Computed values

compound & space group & theory & K/μ & longitudinal wave speed c_L [km s⁻¹] & transverse elastic wave velocity v_t [km s⁻¹] & Debye velocity [km s⁻¹] & Θ_D [K] & amorphous limit of the lattice thermal conductivity [W/m·K] \\
\hline
triclinic Ba4GeN4 & P-1, triclinic & r²SCAN & 2.80 & 3.73 & 1.83 & 2.06 & 223 & 0.54 \\
hexagonal CuAgY2O4 & P-6m2, hexagonal & r²SCAN & 3.69 & 5.53 & 2.47 & 2.78 & 330 & 0.92 \\